DFT results

| Crystal | System | Theory | Remark | Result |
|---|---|---|---|---|
| CH3C(C)CH3 adsorbed on the Ru(10-15) surface | - | rev-vdW-DF2 | - | q_ads (Bader) -0.59 e; work function shift on adsorption at 1 adsorbate per 1.35 nm² -0.54 eV; highest harmonic vibrational frequency of the adsorbate 3034 cm^-1 |
| acac adsorbed on Ir(111) | acac: acetylacetonate | rev-vdW-DF2 | - | q_ads (Bader) -0.57 e; work function shift on adsorption at 1 adsorbate per 1.03 nm² -1.13 eV; highest harmonic vibrational frequency of the adsorbate 3060 cm^-1 |
| H2 on Cp-precovered Rh(111) (1.3 Cp/nm²) | simulation cell of 1.57 nm² in the surface plane | rev-vdW-DF2 | it may split as it lands | q_ads (Bader) -0.01 e; ΔΦ_ads -0.08 eV; highest harmonic vibrational frequency of the adsorbate 2123 cm^-1 |
| Si(nPr)Cl3 adsorbed on amorphous SiO2 with 4.1 F per nm² | coverage 0.69 per nm², intact | r²SCAN+rVV10 | one small patch, and a learned potential made the glass; the surface is metastable, as it has a lower form | adsorbate net charge from Bader analysis 0.03 e; vacuum energy level shift on adsorption 0.10 eV |
| Mo(C6H6)2/(2×1)-O/Mo(110) with half a monolayer of threefold-site O | associative (non-dissociative) adsorption at 0.89 nm⁻² | r²SCAN+rVV10 | at best metastable, as a reacted form is lower in r2SCAN+rVV10 | adsorbate net charge from Bader analysis 0.47 e; change in work function on adsorption (ΔΦ) -2.17 eV; absolute net spin population of the adsorbate from Hirshfeld analysis 0.51 μ_B |
| pyridine adsorbed on hydroxylated α-Al2O3(0001), with 15.3 bridging OH per nm² | associative (non-dissociative) adsorption at 0.73 nm⁻² | r²SCAN+rVV10 | - | adsorbate net charge from Bader analysis 0.03 e; vacuum energy level shift on adsorption -0.12 eV |
| atomic F adsorbed on bare anatase TiO2(001) | at an adsorbate coverage of 0.78 per square nanometre | r²SCAN+rVV10 | the real surface's reconstruction is left out; a bond of the surface opens | adsorbate net charge from Bader analysis -0.63 e; vacuum energy level shift on adsorption 0.54 eV; absolute net spin population of the adsorbate from Hirshfeld analysis 0.02 μ_B |
| cyclo[CH2CH2CH2CH2CH] adsorbed on Mo/N-terminated β-Mo2N(001) | - | rev-vdW-DF2 | - | q_ads (Bader) -0.40 e; work function shift on adsorption at 1 adsorbate per 1.08 nm² -0.50 eV; highest harmonic vibrational frequency of the adsorbate 2997 cm^-1 |
| N2 adsorbed on hydroxylated monoclinic HfO2(-111), with 2.3 terminal OH and 2.3 bridging OH per nm² | coverage 0.76 per nm², intact | r²SCAN+rVV10 | - | adsorbate net charge from Bader analysis -0.01 e; vacuum energy level shift on adsorption -0.11 eV |